Relaxed structures from a DFT study of interstitial Cu at the Ga core of the Lomer edge dislocation in GaP (F-43m)

They can include metastable forms and reference structures, such as a clean host or a free molecule. Learned potentials proposed many of the starting structures, and made any amorphous part.

The defect in the dipole's cell (CuGa280P280, charge +3), relaxed in r2SCAN:
561
Lattice="19.1433 -19.3605 -1.9294 19.1434 19.3605 1.9258 0 0 15.4207" pbc="T T T"
Ga 8.995 -1.122 -0.05
Ga 19.154 -17.297 0.003
P 17.359 -15.859 0.003
P 21.173 -15.909 0.005
Ga 19.656 -11.76 0.004
Ga 23.493 -11.789 0.004
Ga 15.912 -11.664 0.004
Ga 12.151 -11.504 0.005
P 25.502 -10.463 -0.009
P 21.593 -10.38 0.002
P 14.08 -10.253 0.003
P 17.819 -10.324 0.003
P 10.211 -10.249 0.005
Ga 8.296 -6.426 0.006
Ga 12.128 -6.418 0.001
Ga 15.885 -6.302 -0.001
Ga 19.61 -6.222 0
Ga 23.464 -6.209 -0.002
Ga 27.385 -6.125 -0.004
Ga 31.319 -6.127 -0.004
P 10.209 -5.16 -0.001
P 6.456 -5.036 0.001
P 13.954 -5.013 -0.014
P 17.671 -4.839 -0.003
P 21.482 -4.827 -0.001
P 25.364 -4.77 -0.002
P 33.34 -4.772 -0.002
P 29.352 -4.656 -0.003
Ga 11.421 -1.1 -0.047
Ga 5.218 -0.835 0.038
Ga 15.137 -0.78 -0.009
Ga 1.42 -0.723 0.007
Ga 18.98 -0.713 -0.001
Ga 22.852 -0.669 0
Ga 35.846 -0.672 0.001
Ga 26.793 -0.573 0
Ga 31.91 -0.575 0
P 7.31 0.457 0.076
P 18.773 -18.64 1.931
Ga 17.582 -14.499 1.931
Ga 21.393 -14.538 1.932
P 23.405 -13.194 1.928
P 19.54 -13.128 1.931
P 15.837 -12.985 1.932
Ga 10.213 -8.968 1.934
Ga 14.079 -8.968 1.93
Ga 17.83 -8.988 1.93
Ga 21.606 -8.992 1.929
Ga 25.495 -9.025 1.921
P 8.275 -7.707 1.932
P 12.147 -7.702 1.928
P 15.948 -7.613 1.929
P 19.697 -7.586 1.929
P 23.54 -7.614 1.925
P 27.423 -7.565 1.922
Ga 10.211 -3.933 1.95
Ga 6.532 -3.746 1.926
Ga 13.882 -3.728 1.916
Ga 17.499 -3.492 1.925
Ga 21.308 -3.456 1.927
Ga 25.236 -3.373 1.926
Ga 33.465 -3.375 1.926
Ga 29.351 -3.224 1.926
P 8.462 -2.462 1.851
P 11.946 -2.446 1.851
P 15.52 -2.127 1.916
P 19.304 -2.063 1.927
P 23.159 -2.031 1.928
P 35.543 -2.033 1.929
P 27.16 -1.926 1.927
P 31.544 -1.926 1.927
Ga 7.861 1.883 1.907
Ga 12.567 1.861 1.876
Ga 3.865 2.025 1.929
Ga 16.55 2.026 1.917
Ga 20.406 2.064 1.926
Ga 24.186 2.122 1.929
Ga 34.521 2.122 1.928
Ga 27.705 2.579 1.929
Ga 31.003 2.579 1.929
P 10.208 2.983 1.905
P 5.981 3.343 1.935
P 14.435 3.343 1.924
P 18.389 3.451 1.927
P 22.205 3.5 1.929
P 25.764 3.778 1.93
P 32.944 3.779 1.93
P 29.355 4.127 1.93
Ga 8.281 7.414 1.912
Ga 12.149 7.418 1.91
Ga 16.073 7.565 1.928
Ga 19.909 7.595 1.93
Ga 23.653 7.693 1.931
Ga 27.417 7.856 1.931
P 10.213 8.878 1.917
P 14.068 8.901 1.92
P 17.971 8.976 1.93
P 21.745 9.031 1.931
P 25.485 9.104 1.931
Ga 23.669 13.04 1.933
Ga 16.096 13.148 1.928
Ga 19.942 13.126 1.932
P 18.077 14.529 1.93
P 21.881 14.504 1.937
P 4.877 -2.161 1.956
Ga 10.21 4.48 3.838
P 8.252 5.977 3.848
P 12.17 5.974 3.843
Ga 10.21 10.329 3.848
Ga 14.07 10.335 3.849
Ga 19.162 -17.295 3.859
P 17.364 -15.859 3.858
P 21.181 -15.908 3.858
Ga 19.657 -11.76 3.858
Ga 23.495 -11.793 3.854
Ga 15.912 -11.663 3.859
Ga 12.152 -11.504 3.86
P 25.497 -10.455 3.852
P 21.595 -10.382 3.855
P 14.08 -10.251 3.861
P 17.819 -10.323 3.859
P 10.213 -10.249 3.863
Ga 8.282 -6.439 3.864
Ga 12.144 -6.434 3.86
Ga 15.888 -6.306 3.858
Ga 19.611 -6.222 3.856
Ga 23.466 -6.211 3.854
Ga 27.386 -6.126 3.851
Ga 31.319 -6.127 3.85
P 10.21 -5.193 3.862
P 6.463 -5.024 3.868
P 13.957 -5.013 3.858
P 17.671 -4.838 3.856
P 21.483 -4.828 3.855
P 25.365 -4.771 3.853
P 33.341 -4.772 3.853
P 29.353 -4.657 3.852
Ga 8.423 -1.414 3.861
Ga 12.001 -1.408 3.866
Ga 5.225 -0.809 3.873
Ga 15.197 -0.808 3.854
Ga 1.434 -0.72 3.861
Ga 18.985 -0.717 3.855
Ga 22.851 -0.669 3.855
Ga 35.855 -0.67 3.856
Ga 26.793 -0.573 3.855
Ga 31.913 -0.574 3.855
P 7.402 0.591 3.869
P 13.027 0.593 3.854
P 3.488 0.69 3.864
P 16.933 0.692 3.855
P 20.791 0.721 3.855
P 24.669 0.79 3.856
P 34.039 0.791 3.856
P 28.235 1.3 3.857
P 30.474 1.3 3.857
Ga 6.155 4.739 3.861
Ga 14.268 4.732 3.85
Ga 18.172 4.818 3.855
Ga 21.984 4.858 3.857
Ga 25.665 5.097 3.858
Ga 33.045 5.098 3.857
Ga 29.356 5.371 3.858
P 16.158 6.163 3.853
P 20.024 6.229 3.857
P 23.729 6.373 3.858
P 27.423 6.578 3.859
P 31.287 6.579 3.858
Ga 17.955 10.361 3.858
Ga 21.731 10.364 3.86
Ga 25.488 10.387 3.859
P 16.024 11.745 3.854
P 23.613 11.737 3.863
P 12.141 11.795 3.851
P 19.864 11.767 3.861
Ga 22.042 15.846 3.869
Ga 18.247 15.901 3.858
P 20.251 17.291 3.861
P 18.778 -18.641 5.785
Ga 17.582 -14.5 5.785
Ga 21.393 -14.539 5.785
P 23.404 -13.191 5.782
P 19.541 -13.129 5.785
P 15.837 -12.985 5.786
Ga 10.214 -8.965 5.791
Ga 14.078 -8.965 5.79
Ga 17.827 -8.985 5.787
Ga 21.607 -8.993 5.782
Ga 25.495 -9.023 5.781
Ga 29.354 -9.027 5.777
P 8.278 -7.702 5.799
P 12.147 -7.698 5.796
P 15.945 -7.608 5.792
P 19.697 -7.587 5.784
P 23.54 -7.614 5.782
P 27.423 -7.563 5.779
Ga 10.213 -3.934 5.774
Ga 6.537 -3.739 5.806
Ga 13.888 -3.736 5.802
Ga 17.5 -3.492 5.787
Ga 21.308 -3.456 5.783
Ga 25.237 -3.373 5.781
Ga 33.469 -3.374 5.781
Ga 29.352 -3.224 5.781
P 4.905 -2.131 5.809
P 15.519 -2.128 5.793
P 19.303 -2.062 5.784
P 23.158 -2.031 5.783
P 35.549 -2.031 5.783
P 27.161 -1.926 5.782
P 31.547 -1.926 5.782
Ga 7.887 1.885 5.828
Ga 12.551 1.876 5.82
Ga 3.882 2.033 5.796
Ga 16.544 2.028 5.79
Ga 20.404 2.064 5.784
Ga 24.185 2.122 5.784
Ga 34.525 2.123 5.783
Ga 27.706 2.579 5.784
Ga 31.005 2.579 5.784
P 10.214 3.011 5.777
P 5.998 3.345 5.785
P 14.43 3.345 5.779
P 18.386 3.451 5.782
P 22.203 3.499 5.784
P 25.764 3.777 5.785
P 32.946 3.779 5.784
P 29.356 4.126 5.785
Ga 8.275 7.431 5.779
Ga 12.148 7.427 5.773
Ga 16.069 7.561 5.779
Ga 19.908 7.594 5.784
Ga 23.654 7.693 5.787
Ga 27.417 7.855 5.787
P 10.212 8.886 5.778
P 14.069 8.905 5.777
P 17.968 8.973 5.783
P 21.745 9.03 5.787
P 25.487 9.105 5.789
Ga 23.674 13.046 5.79
Ga 16.098 13.15 5.781
Ga 19.946 13.129 5.789
P 18.08 14.53 5.785
P 21.887 14.509 5.797
P 8.468 -2.459 5.872
P 11.955 -2.459 5.874
Ga 19.156 -17.296 7.713
P 17.36 -15.859 7.713
P 21.175 -15.909 7.713
Ga 19.656 -11.759 7.711
Ga 23.496 -11.79 7.708
Ga 15.912 -11.664 7.714
Ga 12.152 -11.504 7.715
P 25.502 -10.458 7.71
P 21.595 -10.381 7.71
P 14.08 -10.253 7.716
P 17.82 -10.324 7.713
P 10.213 -10.249 7.717
Ga 8.3 -6.416 7.726
Ga 12.128 -6.412 7.723
Ga 15.881 -6.298 7.723
Ga 19.611 -6.223 7.712
Ga 23.464 -6.209 7.709
Ga 27.386 -6.125 7.707
Ga 31.321 -6.126 7.706
P 10.212 -5.147 7.734
P 6.469 -5.018 7.741
P 13.95 -5.004 7.745
P 17.672 -4.84 7.714
P 21.482 -4.827 7.711
P 25.365 -4.77 7.709
P 33.343 -4.772 7.708
P 29.354 -4.656 7.708
Ga 5.296 -0.774 7.726
Ga 15.132 -0.779 7.717
Ga 1.446 -0.714 7.716
Ga 18.976 -0.712 7.712
Ga 22.85 -0.669 7.71
Ga 35.858 -0.669 7.71
Ga 26.793 -0.573 7.71
Ga 31.915 -0.574 7.71
P 7.411 0.54 7.723
P 13.024 0.535 7.713
P 3.504 0.678 7.715
P 16.921 0.678 7.709
P 20.789 0.719 7.71
P 24.67 0.79 7.711
P 34.041 0.791 7.71
P 28.236 1.299 7.711
P 30.475 1.3 7.711
Ga 10.216 4.486 7.703
Ga 6.153 4.744 7.707
Ga 14.276 4.735 7.707
Ga 18.176 4.818 7.71
Ga 21.986 4.857 7.712
Ga 25.666 5.096 7.712
Ga 33.046 5.098 7.712
Ga 29.356 5.37 7.712
P 8.253 5.98 7.708
P 12.178 5.981 7.704
P 16.164 6.167 7.707
P 20.027 6.228 7.711
P 23.73 6.372 7.713
P 27.424 6.577 7.714
P 31.288 6.579 7.713
Ga 14.076 10.344 7.702
Ga 17.957 10.361 7.709
Ga 21.737 10.367 7.715
Ga 25.491 10.39 7.718
P 16.029 11.749 7.707
P 23.619 11.743 7.72
P 12.142 11.798 7.707
P 19.866 11.765 7.713
Ga 18.254 15.903 7.712
Ga 22.064 15.865 7.721
P 20.262 17.296 7.716
Ga 9.015 -1.108 7.756
Ga 11.429 -1.12 7.771
P 18.763 -18.643 9.639
Ga 17.579 -14.5 9.64
Ga 21.388 -14.538 9.637
P 23.403 -13.187 9.636
P 19.538 -13.126 9.639
P 15.836 -12.985 9.641
Ga 10.213 -8.965 9.646
Ga 14.075 -8.963 9.643
Ga 17.829 -8.987 9.641
Ga 21.607 -8.993 9.638
Ga 25.494 -9.021 9.635
Ga 29.356 -9.028 9.632
P 8.278 -7.702 9.648
P 12.144 -7.697 9.647
P 15.948 -7.613 9.646
P 19.697 -7.587 9.64
P 23.539 -7.613 9.637
P 27.424 -7.563 9.635
Ga 17.493 -3.484 9.637
Ga 21.307 -3.453 9.638
Ga 25.237 -3.372 9.636
Ga 33.468 -3.374 9.636
Ga 29.352 -3.224 9.636
P 8.466 -2.401 9.649
P 4.887 -2.149 9.625
P 15.523 -2.123 9.635
P 19.305 -2.063 9.637
P 23.16 -2.031 9.637
P 35.546 -2.032 9.637
P 27.161 -1.926 9.637
P 31.546 -1.926 9.637
Ga 7.853 1.902 9.621
Ga 12.605 1.857 9.64
Ga 3.867 2.024 9.64
Ga 16.563 2.024 9.638
Ga 20.411 2.063 9.638
Ga 24.189 2.121 9.639
Ga 34.523 2.122 9.638
Ga 27.707 2.579 9.639
Ga 31.005 2.579 9.639
P 10.229 2.992 9.627
P 14.457 3.349 9.633
P 5.974 3.352 9.634
P 18.398 3.452 9.636
P 22.209 3.499 9.639
P 25.766 3.777 9.64
P 32.946 3.779 9.639
P 29.356 4.126 9.64
Ga 8.282 7.422 9.642
Ga 12.167 7.446 9.622
Ga 16.079 7.568 9.631
Ga 19.912 7.595 9.637
Ga 23.656 7.692 9.641
Ga 27.419 7.855 9.641
P 10.216 8.886 9.634
P 14.082 8.917 9.628
P 17.976 8.977 9.636
P 21.748 9.031 9.64
P 25.488 9.103 9.644
Ga 16.099 13.15 9.637
Ga 19.948 13.128 9.639
Ga 23.681 13.051 9.649
P 18.082 14.531 9.639
P 21.889 14.509 9.641
Ga 10.221 -3.863 9.662
Ga 6.574 -3.698 9.665
Ga 13.838 -3.672 9.667
P 11.945 -2.374 9.69
P 7.317 0.508 11.518
Ga 10.299 4.489 11.527
Ga 6.155 4.75 11.543
P 12.217 6.002 11.542
Ga 19.126 -17.3 11.569
P 17.341 -15.857 11.568
P 21.122 -15.899 11.568
Ga 19.657 -11.761 11.568
Ga 23.498 -11.791 11.565
Ga 15.911 -11.663 11.569
Ga 12.152 -11.504 11.57
P 25.502 -10.459 11.562
P 21.596 -10.383 11.566
P 10.212 -10.251 11.571
P 14.079 -10.253 11.57
P 17.82 -10.326 11.568
Ga 8.295 -6.416 11.573
Ga 12.127 -6.408 11.572
Ga 15.88 -6.295 11.57
Ga 19.608 -6.219 11.566
Ga 23.463 -6.208 11.564
Ga 27.386 -6.124 11.562
Ga 31.32 -6.125 11.562
P 10.208 -5.156 11.574
P 6.459 -5.023 11.573
P 13.953 -5.005 11.572
P 17.67 -4.836 11.566
P 21.482 -4.826 11.565
P 25.364 -4.77 11.564
P 33.341 -4.771 11.564
P 29.353 -4.656 11.563
Ga 8.94 -1.205 11.599
Ga 11.442 -1.085 11.623
Ga 5.188 -0.872 11.576
Ga 15.154 -0.784 11.557
Ga 1.424 -0.724 11.569
Ga 18.984 -0.713 11.564
Ga 22.854 -0.669 11.565
Ga 35.849 -0.672 11.565
Ga 26.794 -0.574 11.565
Ga 31.911 -0.575 11.565
P 13.078 0.54 11.561
P 3.479 0.673 11.567
P 16.943 0.676 11.562
P 20.799 0.718 11.565
P 24.674 0.789 11.566
P 34.035 0.79 11.565
P 28.236 1.3 11.566
P 30.474 1.3 11.567
Ga 14.31 4.74 11.555
Ga 18.19 4.818 11.564
Ga 21.992 4.857 11.567
Ga 25.669 5.096 11.567
Ga 33.045 5.098 11.567
Ga 29.357 5.37 11.567
P 8.278 5.953 11.568
P 16.185 6.177 11.558
P 20.037 6.232 11.565
P 23.734 6.373 11.568
P 27.426 6.578 11.568
P 31.288 6.579 11.568
Ga 14.075 10.341 11.562
Ga 17.957 10.361 11.565
Ga 21.734 10.365 11.568
Ga 25.492 10.392 11.57
P 16.028 11.748 11.565
P 23.615 11.738 11.572
P 12.143 11.798 11.563
P 19.866 11.767 11.567
Ga 18.251 15.902 11.567
Ga 22.053 15.855 11.566
P 20.256 17.293 11.566
Cu 9.484 1.157 12.46
P 10.492 2.961 13.395
P 18.759 -18.644 13.498
Ga 17.577 -14.5 13.496
Ga 21.383 -14.538 13.5
P 23.395 -13.184 13.499
P 19.535 -13.126 13.497
P 15.835 -12.985 13.497
Ga 10.213 -8.965 13.498
Ga 14.075 -8.963 13.497
Ga 17.829 -8.987 13.495
Ga 21.607 -8.993 13.493
Ga 25.494 -9.023 13.489
P 8.277 -7.703 13.498
P 12.144 -7.699 13.495
P 15.948 -7.613 13.494
P 19.697 -7.587 13.493
P 23.54 -7.613 13.491
P 27.423 -7.564 13.489
Ga 10.21 -3.878 13.494
Ga 6.55 -3.728 13.5
Ga 13.85 -3.686 13.487
Ga 17.492 -3.482 13.492
Ga 21.307 -3.453 13.493
Ga 25.236 -3.372 13.492
Ga 33.465 -3.375 13.492
Ga 29.351 -3.223 13.491
P 8.436 -2.439 13.51
P 11.949 -2.406 13.5
P 4.876 -2.162 13.523
P 15.52 -2.12 13.49
P 19.305 -2.062 13.493
P 23.16 -2.031 13.493
P 35.542 -2.033 13.493
P 27.161 -1.925 13.493
P 31.544 -1.926 13.492
Ga 7.345 1.694 13.541
Ga 12.728 1.898 13.47
Ga 3.775 2.013 13.503
Ga 16.608 2.026 13.489
Ga 20.428 2.063 13.493
Ga 24.194 2.121 13.494
Ga 34.511 2.122 13.493
Ga 27.707 2.579 13.494
Ga 31.001 2.579 13.495
P 5.832 3.404 13.499
P 14.551 3.37 13.488
P 18.43 3.456 13.493
P 22.22 3.5 13.495
P 25.769 3.779 13.495
P 32.939 3.78 13.495
P 29.354 4.127 13.495
Ga 8.279 7.421 13.483
Ga 12.159 7.43 13.482
Ga 16.076 7.564 13.491
Ga 19.911 7.594 13.494
Ga 23.656 7.693 13.496
Ga 27.417 7.855 13.496
P 10.215 8.881 13.487
P 14.076 8.908 13.489
P 17.974 8.976 13.494
P 21.746 9.03 13.496
P 25.488 9.105 13.497
Ga 23.677 13.05 13.496
Ga 16.098 13.149 13.493
Ga 19.947 13.129 13.495
P 18.079 14.53 13.494
P 21.886 14.51 13.496
P 13.044 0.535 15.399
P 3.468 0.666 15.434
P 16.931 0.675 15.419
P 20.794 0.718 15.422
P 24.672 0.789 15.422
P 34.032 0.791 15.422
P 28.234 1.3 15.422
P 30.472 1.3 15.423
Ga 10.236 4.425 15.386
Ga 14.297 4.735 15.416
Ga 6.139 4.751 15.448
Ga 18.184 4.818 15.42
Ga 21.989 4.857 15.422
Ga 25.667 5.097 15.423
Ga 33.043 5.098 15.423
Ga 29.355 5.37 15.423
P 8.262 5.945 15.396
P 12.181 5.958 15.397
P 16.175 6.173 15.423
P 20.032 6.231 15.424
P 23.732 6.373 15.424
P 27.424 6.578 15.424
P 31.286 6.579 15.424
Ga 10.211 10.331 15.414
Ga 14.074 10.339 15.417
Ga 17.956 10.361 15.422
Ga 21.732 10.365 15.423
Ga 25.49 10.392 15.425
P 16.026 11.747 15.42
P 23.613 11.738 15.423
P 12.142 11.796 15.418
P 19.864 11.767 15.423
Ga 22.042 15.849 15.429
Ga 18.246 15.901 15.423
P 20.248 17.291 15.425
